Bi$_2$GaIn in P3m1 by DFT-PBE -> minimum optical phonon frequency ω$_{min}$ at the Γ point (imaginary modes negative) 21.49 1/cm
NiCoFe in I4mm by EAM (force field) -> minimum optical phonon frequency ω$_{min}$ at the Γ point (imaginary modes negative) 180.4 1/cm
beta-Sn3N4 in P63/m by PET-OMat-S (machine-learned potential) -> minimum optical phonon frequency ω$_{min}$ at the Γ point (imaginary modes negative) -148.8 1/cm
Al$_2$Sc$_3$N$_5$ in Immm by PET-OMat-S+D3(BJ) (machine-learned potential) -> minimum optical phonon frequency ω$_{min}$ at the Γ point (imaginary modes negative) 93.40 1/cm
Fe$_2$SSe in P4mm by rev-vdW-DF2 -> minimum optical phonon frequency ω$_{min}$ at the Γ point (imaginary modes negative) 185.5 1/cm
BiSnSbTe$_4$ in R3m by optB88-vdW -> minimum optical phonon frequency ω$_{min}$ at the Γ point (imaginary modes negative) 29.93 1/cm
CoPtOSe in R3m by CHGNet 0.3.0 (machine-learned potential) -> minimum optical phonon frequency ω$_{min}$ at the Γ point (imaginary modes negative) 63.27 1/cm
Nb$_4$Ta$_2$C$_3$ in C2/m by DFT (LDA) -> minimum optical phonon frequency ω$_{min}$ at the Γ point (imaginary modes negative) 113.7 1/cm
TaVN in P4/nmm by PET-OMat-S (machine-learned potential) -> minimum optical phonon frequency ω$_{min}$ at the Γ point (imaginary modes negative) 92.04 1/cm
ZnHg$_2$Te$_3$ in Imm2 by PBE+D3 (remark: doubtful: the pseudopotential, basis or grid may have caused an error) -> minimum optical phonon frequency ω$_{min}$ at the Γ point (imaginary modes negative) -74.74 1/cm
Sn$_2$GeSi in R3m by DFT-PBE -> minimum optical phonon frequency ω$_{min}$ at the Γ point (imaginary modes negative) 47.52 1/cm
Nb$_2$AsP in Imm2 by PET-OMAD-S (machine-learned potential) -> minimum optical phonon frequency ω$_{min}$ at the Γ point (imaginary modes negative) 149.8 1/cm
Zr$_4$Hf$_2$C$_3$N$_3$ in C2/m by SevenNet-0 (machine-learned potential) -> minimum optical phonon frequency ω$_{min}$ at the Γ point (imaginary modes negative) 113.4 1/cm
NiFeMn$_2$ in P4/mmm by MACE-MPA-0 (machine-learned potential) -> minimum optical phonon frequency ω$_{min}$ at the Γ point (imaginary modes negative) 169.1 1/cm
Sc2AlN3 in C2/m by MACE-MPA-0 (machine-learned potential) -> minimum optical phonon frequency ω$_{min}$ at the Γ point (imaginary modes negative) 64.51 1/cm
B$_3$N$_2$P in Cm by MACE-MPA-0 (machine-learned potential) (remark: doubtful) -> minimum optical phonon frequency ω$_{min}$ at the Γ point (imaginary modes negative) 121.7 1/cm
Ni2GaAl2 in P3m1 by DFT-PBEsol -> minimum optical phonon frequency ω$_{min}$ at the Γ point (imaginary modes negative) 158.9 1/cm
Al$_3$CuPt in P3m1 by EAM (force field) (remark: doubtful: it relaxed to a cell whose proportions differ from the given one's by over 8%) -> minimum optical phonon frequency ω$_{min}$ at the Γ point (imaginary modes negative) 61.62 1/cm
Al$_2$Au$_2$EuK in Cm by MACE-MPA-0 (machine-learned potential) -> minimum optical phonon frequency ω$_{min}$ at the Γ point (imaginary modes negative) 48.75 1/cm
Ti$_2$PBr in P$\bar{6}$m2 by SevenNet-l3i5 (machine-learned potential) -> minimum optical phonon frequency ω$_{min}$ at the Γ point (imaginary modes negative) 170.9 1/cm
TiSiC$_2$ in P6$_3$mc by SevenNet-0 (machine-learned potential) -> minimum optical phonon frequency ω$_{min}$ at the Γ point (imaginary modes negative) 114.3 1/cm
Bi$_2$Sb$_2$SeTe$_5$ in Cm by SevenNet-l3i5+D3(BJ) (machine-learned potential) -> minimum optical phonon frequency ω$_{min}$ at the Γ point (imaginary modes negative) 20.34 1/cm
TiHfSi$_4$ in F222 by PET-MAD-S 1.6 (machine-learned potential) -> minimum optical phonon frequency ω$_{min}$ at the Γ point (imaginary modes negative) 153.7 1/cm
CrMo$_3$N$_4$ in P$\bar{3}$m1 by PET-OMat-S (machine-learned potential) -> minimum optical phonon frequency ω$_{min}$ at the Γ point (imaginary modes negative) 119.8 1/cm
In$_2$AlSc$_3$N$_6$ in C2/m by MACE-MPA-0 (machine-learned potential) -> minimum optical phonon frequency ω$_{min}$ at the Γ point (imaginary modes negative) -192.9 1/cm
PbCdTe2 in R3m by MACE-MPA-0+D3(BJ) (machine-learned potential) (remark: doubtful: it relaxed to a cell whose proportions differ from the given one's by over 8%) -> minimum optical phonon frequency ω$_{min}$ at the Γ point (imaginary modes negative) 24.01 1/cm
MgCaTe$_2$ in P3m1 by DFT-PBEsol -> minimum optical phonon frequency ω$_{min}$ at the Γ point (imaginary modes negative) 27.03 1/cm, mean high-frequency relative permittivity 5.006, directionally averaged long-wavelength refractive index 2.237, birefringence n$_∥$ − n$_⊥$ relative to the optic axis -0.009
CoMgF$_4$ in Cmmm by CHGNet 0.3.0 (machine-learned potential) -> minimum optical phonon frequency ω$_{min}$ at the Γ point (imaginary modes negative) 70.95 1/cm
Bi$_2$NiPd in P$\bar{3}$m1 by MACE-MPA-0 (machine-learned potential) -> minimum optical phonon frequency ω$_{min}$ at the Γ point (imaginary modes negative) 77.41 1/cm
AlCuNi in P3m1 by MACE-MPA-0 (machine-learned potential) -> minimum optical phonon frequency ω$_{min}$ at the Γ point (imaginary modes negative) 107.0 1/cm
trigonal As1 Br1 Cd2 in P3m1 by DFT-PBEsol -> minimum optical phonon frequency ω$_{min}$ at the Γ point (imaginary modes negative) 46.36 1/cm
AuNi$_2$ in C2/m by EAM (force field) -> minimum optical phonon frequency ω$_{min}$ at the Γ point (imaginary modes negative) 54.05 1/cm